Simulation summary

Q: What does r2SCAN+D4 give for ZrAs$_3$ (#11) (no spin)?
A: The enthalpy of formation is -0.68 eV per atom.

Q: What does r2SCAN+rVV10 give for Y$_2$Sc$_2$O (#123)?
A: The enthalpy of formation is -1.24 eV per atom.